Calculated properties

[HSE06] Mg2HgSSe2 (Cmc2_1), cell parameters taken from Cd2HgSSe2: calculated smallest direct gap = 2.266 eV, hole mass (harmonic mean over directions) = 0.497 m_e
[HSE06] Pb2NaCuS2F2 (P-4m2) (remark: doubtful: it includes the strain energy of another functional's geometry): formation energy = -1.22 eV/atom
[PET-OMat-S (machine-learned potential)] Nb5Mn4Ni (P4/mmm) (remark: without LO-TO splitting): highest zone-center phonon = 281 cm-1
[GW (G0W0 from r2SCAN)] SeO3 (P-42_1c), under an applied pressure of 4 GPa: calculated smallest direct gap = 5.178 eV
[HSE06] CsSbF4 (C2), on the lattice of CsAsF4 (remark: doubtful): hole mass (harmonic mean over directions) = 4.820 m_e
[SevenNet-0 (machine-learned potential)] Fe2PdNi6 (C2/m): volume = 11.5 Å³/atom
[PBEsol+DMFT] Fe5Co2Sn (I4/mmm): largest lasting moment of a d shell in the paramagnet = 2.317 μB, largest instantaneous moment of a d shell = 2.594 μB
[SevenNet-0 (machine-learned potential)] Ag2SbF8 (C2/m) (remark: doubtful: it includes the strain energy of another functional's geometry): formation energy = -1.73 eV/atom
[HSEsol] Nb (Fd-3m): density of states within about 0.2 eV of the Fermi level = 0.596 states/eV per atom
[r2SCAN] Ir3Si2 (P-3m1), ε_biax = +2% in the (0001) plane, all other strains zero: mean distance to the nearest neighbour = 2.455 Å, shortest distance from Si to its first shell of neighbours = 2.425 Å, longest distance from Si to its first shell of neighbours = 2.726 Å
[r2SCAN+D3(BJ)] BiSb3As4Te4 (Cm): volume = 30.5 Å³/atom
[r2SCAN+rVV10] ordered SrPb2O2Br0.5Cl1.5 (P1), (001)-plane biaxial strain: -2%: volume = 23.6 Å³/atom
[HSE06] Sc2SbSe (Pmmn): volume = 23.2 Å³/atom
[r2SCAN] Sn4Si7C (Pm), -2% biaxial strain in the (010) plane: density of states within about 0.4 eV of the Fermi level = 0.132 states/eV per atom, energy relative to the unstrained cell = 8.999 meV/atom, mean in-plane stress, positive in tension = -3.163 GPa
[r2SCAN+D4] Cs2NaBi (P6_3/mmc): electron effective mass = 0.14 m_e
[HSE06] TiMoCo3Al3 (P-4m2) (remark: doubtful: it includes the strain energy of another functional's geometry): formation energy = -0.08 eV/atom